At the DFT (PBEsol) level, monoclinic Sc2AlN3 [P2_1/m] shows a mass density of 4.297 g/cm3, an average distance from each atom to its closest neighbor of 2.134 Å, an a-axis lattice constant of 5.320 Å, a cell parameter along the b axis of 3.071 Å, a length of lattice vector c of 7.518 Å and a conventional unit cell angle β of 90.58 deg. According to r2SCAN meta-GGA, Al on the Si site in monoclinic GeSiN2O [P2_1] (1 out of 6) (remark: doubtful: it includes the strain energy of another functional's geometry) has an energy of substitution of 1.92 eV. According to rev-vdW-DF2, monoclinic ordered GaAs0.6Sb0.4 [Cm] has a ΔE_f of -0.22 eV atom⁻¹. At the r²SCAN+D3(BJ) level, the (11-20) surface of Al2PSb [P3m1] (18.4 Å film) shows a calculated lowest direct band-gap energy E_dir of 1.124 eV. According to DFT (PBE), monoclinic ordered Ge0.5Si0.5O2 [C2] has an a-axis lattice constant of 7.061 Å, a cell parameter along the b axis of 7.971 Å, a length of lattice vector c of 7.090 Å and a conventional unit cell angle β of 102.0 deg. According to r2SCAN meta-GGA, a neutral W vacancy defect (14-fold site) in orthorhombic Nb2W3 [Fmmm] (35-atom simulation cell) has a mean outward NN displacement Δr around the defect of -0.028 Å and a maximum host-atom displacement of 0.073 Å. At the MACE-MPA-0 (machine-learned potential) level, the (101) facet of tetragonal TaP4 [P4/mmm] (film thickness 8.1 Å) shows a surface energy σ of 0.89 J/m². According to DFT-LDA, a neutral N vacancy defect (next to 1 Al and 3 Sc) in rhombohedral ordered Sc0.5Al0.5N [R3m] (28-atom simulation cell) (remark: doubtful) has a total spin moment m_s of the cell of 0.337 μ_B and a largest on-site spin moment of 0.018 μ_B. At the r2SCAN meta-GGA level, the (100) facet of orthorhombic TaPt3 [Pmmn] (film thickness 6.8 Å) shows a work function φ of 5.12 eV. At the r2SCAN meta-GGA level, the (111) facet of antifluorite Na2O (film thickness 19.2 Å) shows a conduction band minimum below the vacuum level of 1.06 eV. At the PBE+D3(BJ) level, orthorhombic W3VS8 [Pmm2] shows a volume of 17.1 Å³/atom. At the DFT (PBEsol) level, L10 NiPd [P4/mmm] (remark: without LO-TO splitting) shows a top zone-centre optical mode of 257 cm^-1. At the DFT (PBE) level, Nb shows an a-axis lattice constant of 3.303 Å, a mass density of 8.565 g/cm3, an average distance from each atom to its closest neighbor of 2.860 Å and a minimum atomic pair distance r_min of 2.860 Å. Experimentally, Nb (Im-3m) has a = 3.3 Å (293 K, X-ray diffraction) and a density of 8.6 g/cm³ (fibre). According to SCAN, tetragonal TiAl2 [I4_1/amd] has a density of states N(E) averaged over approximately E_F ± 0.4 eV of 0.413 states/eV per atom. According to DFT (PBEsol), a neutral Ti self-interstitial in orthorhombic TiP2S6 [Fdd2] (36-atom simulation cell) (remark: doubtful: the moment doesn't fit the electron count, so bands are partly filled on this k-mesh) has a total spin moment m_s of the cell of 2.545 μ_B and a largest on-site spin moment of 1.090 μ_B. According to DFT (PBEsol), the (110) facet of cubic MoC [F-43m] (film thickness 4.9 Å) has a density of states N(E) averaged over approximately E_F ± 0.2 eV of 0.386 states/eV per atom. At the DFT-LDA level, a neutral As vacancy defect in trigonal ordered GaAs0.5Sb0.5 [P3m1] (supercell size: 36 atoms, reference: pure elements) (remark: doubtful: it includes the strain energy of another functional's geometry) shows a formation enthalpy of 2.69 eV. At the DFT (PBE) level, a freestanding sheet of ordered Mo0.75W0.25Se1.5Te0.5 (remark: doubtful) shows an IP of 4.94 eV. According to PW91, NiSnBr6 [R3] (remark: doubtful: it includes the strain energy of another functional's geometry) has a ΔE_f of -0.66 eV atom⁻¹. At the vdW-DF level, Si on the P site in CuAu-ordered GaP0.5As0.5 (1 out of 8) (remark: doubtful: it includes the strain energy of another functional's geometry) shows an energy of substitution of 1.40 eV. According to PBE+D3(BJ), Mn on the Li site in tetragonal LiH2N [P4_2/ncm] (12.5% Mn doping) (remark: doubtful: the moment doesn't fit the electron count, so bands are partly filled on this k-mesh) has a calculated maximum gap around the Fermi energy of 1.016 eV and a calculated E_LUMO − E_HOMO of 0.000 eV. At the PW91 level, the (11-20) facet of trigonal ordered Si0.5Ge0.25Sn0.25 [P3m1] (6.2 Å thick hydrogen-passivated film) shows a calculated lowest direct band-gap energy E_dir of 2.466 eV. At the PET-OMAD-S+D3(BJ) (machine-learned potential) level, rhombohedral In2CTe [R3m] shows a volume of 23.5 Å³/atom. According to r²SCAN+rVV10, the (110) facet of B2 CoGa (film thickness 8.2 Å) has a density of states N(E) averaged over approximately E_F ± 0.2 eV of 0.690 states/eV per atom.